Calculated properties

At the r2SCAN+rVV10 level, CuInSnS4 (P4122) shows a mass density of 4.93 g/cm^3, a formation energy with respect to competing phases of -29 meV atom⁻¹ and an atomisation energy per atom of 3.82 eV atom⁻¹. Measurements on CuInSnS4 (cubic, Fd-3m) find a density of 4.86 g/cm³ (direct density measurement).